Computed values

Hf₂NbRh₅ [No. 55] by r2SCAN → worst-axis ρ0λ 26.5 ×10⁻¹⁶ Ω m²
Mg₆Zn₅Al [No. 65] by r2SCAN → worst-axis ρ0λ 10.9 ×10⁻¹⁶ Ω m²